We ran r²SCAN on rock-salt yttrium arsenide (Fm-3m) (-4.5% biaxial strain in the (001) plane) and found that its resistivity ρ at 300 K is 23 uOhm cm.

When AlGa2PSb2 (I-4m2) (on the lattice of Ga2AlPAs2) is calculated with PBEsol, the harmonic mean of the directional hole effective masses is 0.182 m0.

When beryllium oxide (BeO) (Fm-3m) is calculated with PBEsol, the mass per unit volume is 3.494 g cm⁻³, the average nearest-neighbor distance ⟨d_NN⟩ is 1.811 Å, the length of lattice vector a is 3.623 Å and the minimum nearest-neighbour distance for Be is 1.811 Å. Experiment gives BeO (P63mc) a density of 3 g/cm³ (fiber).

We ran PBEsol on rock-salt lead sulfide (+3.6% biaxial strain in the (001) plane) and found that its lowest optical-branch frequency at the BZ center (negative for an imaginary mode) is -62.60 1/cm.

When Ga3InP4 (P-4m2) is calculated with r²SCAN+D3(BJ) (remark: doubtful: it includes the strain energy of another functional's geometry), the E_f is -0.5 eV per atom.

We ran PBEsol on B2 AgSc and found that its density of electronic states g(E) within roughly 0.2 eV on either side of the Fermi level is 0.832 states/eV per atom, its mean Fermi speed is 4.501 10⁵ m/s, its isotropically averaged Drude plasma energy is 5.024 eV and its direction-averaged resistivity scaling figure of merit (ρ_0λ) is 10.22 10⁻¹⁶ Ω m².

When OsS2 (Pa-3) (on the lattice of FeS2) is calculated with HSEsol (remark: doubtful: the step to a band edge, which was taken from another method's bands, may not hold here), the calculated bandgap is 0.7 eV. As measured, unstrained OsS2 (pyrite, Pa-3) has an optical gap of 2.0 eV (polycrystal).

We ran PBEsol on Mo3Ag (Pm-3m) and found that its C44 is 162.1 GPa, its VRH Poisson's ratio is 0.325, its longitudinal sound velocity v_l (polycrystalline) is 5.917 km s⁻¹, its polycrystalline transverse sound velocity is 3.014 km s⁻¹ and its Θ_D (elastic) is 404.2 K.

We ran RPBE on hexagonal close-packed titanium (at 12 GPa) (remark: doubtful) and found that its mean Fermi speed is 2.682 10⁵ m/s.

We ran r²SCAN on AlB2-type ZrB2 (P6/mmm) (at 10 GPa) and found that its phonon-limited in-plane resistivity ρ_ab at room temperature is 4.173 uOhm cm, its phonon-limited electrical resistivity ρ_c at room temperature is 5.130 uOhm cm, its λ_e-ph is 0.119 and its electron mean free path λ (300 K) is 53.79 nm. Experiment gives ZrB2 (P6/mmm) at ambient pressure a resistivity of 9.2 μΩ cm (298 K).

We ran PBEsol on epsilon-tantalum nitride (P-62m) (+3% shear strain between [11-20] and [1-100]) and found that its resistivity ρ at 300 K is 11 uOhm cm. Experiment gives unstrained TaN (ε, P-62m) a resistivity of 128 μΩ cm.

When CuPt-ordered InAlP2 (R3m) is calculated with PBEsol, the compression modulus is 76 GPa.